r2SCAN+U gives Mn3CrO2F4 (Ibca) an enthalpy of formation of -2.47 eV/atom.
DFT (r2SCAN) predicts that Sr2RuO5 (P4/mcc) has an enthalpy of formation of -2.05 eV/atom.
DFT (r2SCAN) gives Ca1 Sc2 Si2 (P4/mbm, tetragonal) an enthalpy of formation of -0.56 eV/atom.
DFT (r2SCAN) predicts that Ni7Fe2Si3O16 (R3m) has an enthalpy of formation of -1.85 eV/atom.
DFT (r2SCAN) gives B3 Co1 Fe3 (I4_1/amd, tetragonal) an enthalpy of formation of -0.23 eV/atom.
DFT (r2SCAN) gives Al2 Ge1 (I4/mmm, tetragonal) an enthalpy of formation of 0.22 eV/atom.
DFT (r2SCAN) gives LaYb2N3 (P4mm) an enthalpy of formation of -1.49 eV/atom.
DFT (r2SCAN) predicts that Ge1 Tc9 (Amm2, orthorhombic) has an enthalpy of formation of -0.05 eV/atom.